{"formula": "Ga₂SbAs", "sg": "P-4m2, no. 115", "case": "-1.5% isotropic strain within the (100) plane", "xc": "LDA", "average volume per atom [Å^3/atom]": 24}
{"formula": "InAlNSb", "sg": "P-4m2, no. 115", "xc": "TPSS", "average volume per atom [Å^3/atom]": 21}